| formula | system | functional | remark | result |
|---|---|---|---|---|
| melt-quenched amorphous InGaZnO₄ (quench rate 270 K/ps) | O atom (bonded to 4 Zn; 3.91 Å from the defect) at interstitial H (charge +1; as a hydroxyl; nearest metals Zn at 2.4 Å, In at 2.6 Å, Ga at 2.6 Å, In at 2.8 Å and In at 2.9 Å) | HSE06 on r2SCAN geometries | such values missed their lab check; a learned potential made the glass | quadrupole coupling C_Q of ¹⁷O 2.57 MHz |
| amorphous indium gallium zinc oxide with an atomic ratio of In:Ga:Zn = 3:1:1 | O atom (bonded to 4 In; 2.80 Å from the defect) at interstitial H (charge -1; as H on metal; nearest metals In at 1.8 Å, In at 2.2 Å, Ga at 2.6 Å, In at 2.8 Å and In at 3.4 Å) | DFT (r2SCAN) | such values missed their lab check; a learned potential made the glass; usually not the lowest form at this charge; includes a lasting rearrangement of the glass | quadrupole coupling C_Q of ¹⁷O -2.81 MHz; field-gradient asymmetry η 0.43 |